According to RPBE, a (110)-oriented Pd4Au3Zn surface [P4/mmm, No. 123] has a RPBE molecular adsorption energy of H2S of -0.41 eV.